Formula & Symmetry & System & Method & Remark & Result \\
\hline
the gas-phase reaction BH2F → BF + H2 & - & - & ωB97M-V//PBE0-D3(BJ) & this method missed its lab check on main-group barriers & enthalpy of activation at 298 K for a single step 396.0 kJ/mol \\
amorphous In-Ga-Zn oxide (In:Ga:Zn = 3:1:1) & - & O atom (bonded to 4 In; 2.82 Å from the defect) at an O vacancy (charge +2; the missing O was bonded to 3 In and 1 Ga; nearest metals Ga at 2.1 Å, In at 2.5 Å, In at 2.5 Å, In at 2.7 Å and In at 3.3 Å) & HSE06 on r2SCAN geometries & such values missed their lab check; a learned potential made the glass & ¹⁷O C_Q 3.76 MHz \\
gas-phase reaction Al(CH3CH(CH3)O)(N(CH3)2)2 → Al(CH3CH(CH2)O)(N(CH3)2) + HN(CH3)2 & - & - & ωB97M(2)//PBE0-D3(BJ) & the same calculation in ωB97M-V missed its lab check on main-group barriers; the saddle lies below the separated products & enthalpy of activation at 298 K for a single step 164.4 kJ/mol \\
4H-SiC (P63mc) with N on 0.781% of the C sites (3.8×10²⁰ cm⁻³) & - & periodic array of neutral dopants, site beside 4 Si (hexagonal), at the undoped r2SCAN lattice, site symmetry 3m, no spin-orbit coupling & LAK on r2SCAN geometries & not checked against measurements; another form is close in energy, and other methods may prefer it & ratio of free-electron concentration to dopant concentration 1 \\
the gas-phase reaction Si(OCH3)3(CH2CH2CH3) + cyclo[OSiH2OSiH2OSiH2OSiH2] → Si(OCH3)2(CH2CH2CH3)(OSiH2OSiH2OSiH2OSiH2OCH3) & - & second reactant: a molecular model of a siloxane ring of four Si; surface modeled: silica & transition-state theory with Eckart tunneling on ωB97M-V//ωB97X-D3(BJ) & not checked against measurements & base-10 logarithm of the limiting high-pressure rate constant k$_{∞}$ in cm³ molecule⁻¹ s⁻¹ at 100 °C -29.0; base-10 logarithm of the limiting high-pressure rate constant k$_{∞}$ in cm³ molecule⁻¹ s⁻¹ at 200 °C -26.6; base-10 logarithm of the limiting high-pressure rate constant k$_{∞}$ in cm³ molecule⁻¹ s⁻¹ at 300 °C -25.0; base-10 logarithm of the limiting high-pressure rate constant k$_{∞}$ in cm³ molecule⁻¹ s⁻¹ at 400 °C -23.8 \\
Ba7Al13 & P-3m1 & r2SCAN structure & HSE06 + Boltzmann transport with a constant relaxation time & the same calculation in r2SCAN missed its lab check on Hall coefficients for a constant mean free path; a component's sign depends on the scattering that is assumed; so anisotropic that a polycrystal's value can lie far from the mean & low-field ordinary Hall constant at 295 K for a field applied along the a direction (positive if hole-like) 6.63 ×10⁻¹⁰ m³/C; ordinary part of the weak-field Hall coefficient at 295 K for H//c (R$_{H}$ < 0 if electron-like) -2.31 ×10⁻¹⁰ m³/C; 295 K ordinary Hall coeff. (low field, avg. over directions, − for electrons, + for holes) 3.65 ×10⁻¹⁰ m³/C \\
an adlayer of atomic C on Rh(211) & - & 1.07 nm² cell & rev-vdW-DF2 & - & average formation energy per adsorbed species at 0.9 per square nanometre, relative to CH$_{4}$ and H$_{2}$ in the gas phase 0.93 eV; average formation energy per adsorbed species at 3.7 per square nanometre, relative to CH$_{4}$ and H$_{2}$ in the gas phase 1.16 eV \\
W(110) with a (2×1) overlayer of 0.5 ML O in threefold hollow sites & - & reaction H2 → H* + H*, 1.13 nm² cell & r2SCAN+rVV10 & this method missed its lab check on barriers; the saddle may be that of another motion & E$_{TS}$ − E$_{IS}$, with the adsorbed state as initial state (IS) 0.07 eV; transition-state energy relative to the separated reactants 0.01 eV \\
amorphous Ga-Zn-O with Ga:Zn = 2:1 & - & Ga atom (bonded to 4 O; 3.74 Å from the defect) at an O vacancy holding one H (charge -1; as H on metal; the missing O was bonded to 3 Ga; nearest metals Ga at 1.4 Å, Ga at 1.6 Å, Ga at 2.2 Å, Ga at 3.4 Å and Zn at 3.4 Å) & r2SCAN & not checked against measurements; a learned potential made the glass; metals trap two of the electrons, and in HSE06 such forms are almost never as stable as charge +1; without the cell's charged background, about 0.2 eV higher per unit of positive charge; with the core hole its sign may differ & Ga 1s BE shift (initial state only) vs. mean Ga BE of the defect-free film -0.43 eV; initial-state gallium 1s core-electron binding energy minus that of the same atom without the defect 0.07 eV \\
gas-phase ion-pair dissociation e⁻ + CF$_{3}$CF$_{2}$CHF$_{2}$ → CF$_{3}$CF$_{2}$CHF⁺ + F⁻ + e⁻ & - & parent molecule: 1,1,1,2,2,3,3-heptafluoropropane & ωB97M-V//ωB97X-D3(BJ) & not checked against measurements & minimum energy thermochemically required for the reaction at 0 K 11.13 eV \\
fluorinated anatase TiO$_{2}$(101) at an F density of 10.3 per nm² & - & reaction Ti* + 4 F* + 2 CH4(g) → Ti vacancy + TiF2(CH3)2(g) + 2 HF(g) at a top Ti atom (originally bonded to 4 O and 2 F), 1.16 nm² cell & HSE06-D3(BJ)//r2SCAN+rVV10 & r2SCAN+rVV10 missed its lab check on which materials etch & net reaction energy per atom removed 7.72 eV \\
reaction of the silicon oxynitride model cluster SiF$_{3}$-OSi(NH$_{2}$)$_{3}$ with aqueous F⁻ to break the Si–O bond & - & 3 further explicit waters, etchant at 1 mol/L, an alternative to the lowest path found, associative path & r2SCAN-D4/SMD//B3LYP-D4 & this method missed its lab check; rough, as a constrained structure stands in for a saddle & ΔG‡(25 °C, largest rise from reactants or any earlier minimum) 47.2 kJ/mol \\
V_O + 2 H near the a-SiO$_{2}$/a-InGaZnO$_{4}$ interface & - & 0.7 Å into the amorphous InGaZnO4 from interface 2 & TASK & one site in one model; shallow levels aren't counted; the passivant doesn't stay bonded at the defect; includes a wider rearrangement of the stack; its depth differs with its charge & energetically favored charge state with the Fermi level at the top of the valence band of amorphous InGaZnO$_{4}$ 4 e; equilibrium defect charge in the n-type limit, E$_{F}$ = E$_{C}$ of amorphous InGaZnO$_{4}$ 0.00 e \\
amorphous InGaZnO4 with 6.9 OH per nm² & - & reaction O-H* + SiHCl3 → O-SiHCl2* + HCl (first ligand exchange), 1.16 nm² cell & r2SCAN+rVV10 & this method missed its lab check on barriers; a higher saddle may lie on the way; one patch of a glass that a learned potential made; other bonds change too & E(TS) − E(adsorbed reactants) 0.57 eV; overall barrier for reaction and desorption, taken as the largest uphill energy difference from any earlier to any later state 0.66 eV \\
Ga$_{2}$O$_{3}$ in the amorphous phase & - & Ga atom (bonded to 4 O; 3.20 Å from the defect) at interstitial H (charge -1; as a hydroxyl; nearest metals Ga at 2.4 Å, Ga at 2.4 Å, Ga at 2.5 Å, Ga at 2.8 Å and Ga at 3.2 Å) & r2SCAN & such values missed their lab check; a learned potential made the glass; metals trap two of the electrons, and in HSE06 such forms are almost never as stable as charge +1; includes a lasting rearrangement of the glass & quadrupole interaction constant C_Q of the ⁷¹Ga nucleus 9.7 MHz; asymmetry η$_{Q}$ of the quadrupole coupling tensor 0.56 \\
dissociative electron attachment to gas-phase Si$_{2}$H$_{5}$Cl yielding SiH$_{3}$SiHCl⁻ + H & - & parent molecule: chlorodisilane & CCSD(T)//ωB97X-D3(BJ) & not checked against measurements & minimum energy thermochemically required for the reaction at 0 K 1.62 eV \\
trivanadium silicide & Pm$\bar{3}$n & random vacancies on the V sublattice, 6.2 per 100 lattice sites, or 8% of the V sites & PBEsol & - & N(E$_{F}$) 1.1 states/(eV atom) \\
reaction O2* → 2 O* on N-terminated ε-TaN(10-11) & - & - & harmonic transition-state theory on RPBE//rev-vdW-DF2 & probably too high; it probably has a faster way to split; no saddle, as the path falls straight to the products; a reactant or product has no intact minimum & 300 °C reverse rate constant per site at unit coverages, log10(k/s⁻¹) -26.2 \\
gaseous B(tBu)Cl2 & - & name: (tert-butyl)dichloroborane & ωB97M-V//ωB97X-D3(BJ) & not checked against measurements & EA_ad 0.12 eV; anion vertical electron detachment energy (VEDE) 1.13 eV \\
peroxide state of self-trapped holes (charge +2) in amorphous In-Zn oxide with cation ratio In:Zn = 1:3 & - & on atoms within a few Å of an O site at the top of the valence band, originally bonded to Zn at 1.91 Å, Zn at 1.93 Å, Zn at 1.97 Å, Zn at 2.18 Å & r2SCAN & a learned potential made the glass; not checked against measurements, and a related check on crystals missed; one site in one model; the holes would rather be in the valence band & (+2/0) level's depth below the conduction band minimum 0.97 eV; (+2/0) level relative to the valence band maximum -0.01 eV \\
regular Si atom (as a self-trapping site) near the interface of Si4O5N2 on Si(001) & - & 0.6 Å into the amorphous Si4O5N2 from interface 1, at a site bonded to 1 N + 3 O & HSE06 & one site in one model; shallow levels aren't counted & Fermi-level-independent charge state within the band gap of Si 0.00 e \\
amorphous SiO$_{2}$ surface with 4.1 OH nm⁻² & - & etch step (*O)3Si(OH) + H2O(g) + H2O(g) → (*O)2Si(OH)2 + *OH + H2O(g) (H2O breaking the Si-O back bond, with a second H2O as the proton's relay), at a site where one Si atom starts bonded to O at 1.59, O at 1.61, O at 1.64, O at 1.65 Å, 1.45 nm² cell & r2SCAN+rVV10 & one patch of a glass that a learned potential made; one site of one small amorphous model; the surface is metastable, as it has a lower form & TS Bader partial charge on the reacting Si atom 3.34 e \\
the gas-phase dissociative electron attachment e⁻ + ZrCpCl2 → ZrCpCl + Cl⁻ & - & - & r2SCAN-D4//ωB97X-D3(BJ) & not checked against measurements & minimum energy thermochemically required for the reaction at 0 K 1.54 eV \\
aqueous ligand exchange [Cr(H$_{2}$O)$_{6}$]³⁺ + C$_{2}$H$_{6}$O$_{7}$P$_{2}$²⁻ → [Cr(C$_{2}$H$_{6}$O$_{7}$P$_{2}$)(H$_{2}$O)$_{4}$]⁺ + 2 H$_{2}$O & - & ligand, in any protonation state: 1-hydroxyethane-1,1-diphosphonate & PBE0-D3(BJ)/SMD//B3LYP-D4 with no outer waters & the same calculation in ωB97M-V/SMD missed its lab check; the method's mean absolute error on like measurements is 8.8 log units & log₁₀ K$_{bind}$ (25 °C) 28.0 \\